v2-sregTM predicts that a film with its surfaces parallel to the (0001) planes of InZr3 (thickness ≈ 10 Å, Sn substituted for the outermost In) has a density of states N(E) averaged over approximately EF ± 0.2 eV of 1.282 states/eV per atom.
GGA-PBEsol gives the (101) face of tetragonal MnTi2V2 (space group I4/mmm, #139) (11.8-Å-thick slab) a density of states N(E) averaged over approximately EF ± 0.2 eV of 1.324 states/eV per atom.
r²SCAN predicts that the (100) surface of SrRh2Zn2 (space group I4/mmm) (6.4 Å film) has a density of states N(E) averaged over approximately EF ± 0.2 eV of 0.816 states/eV per atom.
vdW-DF3-opt1 predicts that IrGe4 (space group Ccce) has a density of states N(E) averaged over approximately EF ± 0.2 eV of 0.302 states/eV per atom.
HSE06 predicts that the (100) surface of La2AgSn2 (space group P4/mbm) (15.2 Å film) has a density of states N(E) averaged over approximately EF ± 0.2 eV of 0.546 states/eV per atom.
v2-sregTM predicts that cubic HfMoZnZr (space group F-43m, #216) has a density of states N(E) averaged over approximately EF ± 0.2 eV of 0.884 states/eV per atom and a ⟨vF⟩ of 3.552 10⁵ m/s.
r²SCAN predicts that the (010) surface of VS (space group Pnma) (7.9 Å film) has a density of states N(E) averaged over approximately EF ± 0.2 eV of 1.006 states/eV per atom.
GGA-PBEsol gives Sc2Zr2Ag (space group I4/mmm) a density of states N(E) averaged over approximately EF ± 0.2 eV of 1.183 states/eV per atom, an isotropic shear modulus μ (Hill approximation) of 33.73 GPa, a Hill-averaged Young's modulus of 89.41 GPa, a stiffness matrix element C11 of 139.4 GPa, a stiffness matrix element C12 of 43.06 GPa and a stiffness matrix element C13 of 72.94 GPa.
r2SCAN+rVV10 predicts that the (100) face of tetragonal As2GaNi7 (space group I4/mmm, #139) (7.2-Å-thick slab) (remark: doubtful: the cells may differ in a second way, such as a distortion that only some of them made, so their differences needn't come from the stated change) has a density of states N(E) averaged over approximately EF ± 0.2 eV of 0.856 states/eV per atom.
LDA gives the (110) face of tetragonal AlPt5 (space group P4/mmm, #123) (3.9-Å-thick slab) a density of states N(E) averaged over approximately EF ± 0.2 eV of 1.246 states/eV per atom.
LDA predicts that the (001) face of orthorhombic Co2Mn (space group Cmcm, #63) (9.7-Å-thick slab) has a density of states N(E) averaged over approximately EF ± 0.2 eV of 1.497 states/eV per atom, a spin polarisation in the vicinity of the Fermi level of 3.48 % and a largest local spin magnetic moment μ_spin of 1.037 μ_B.
GGA-PBEsol predicts that a film with its surfaces parallel to the (101) planes of Ag2AuMg3 (approximately 9 Å thick, {310} in cubic notation, with lithium replacing the outermost silver) has a density of states N(E) averaged over approximately EF ± 0.2 eV of 0.407 states/eV per atom.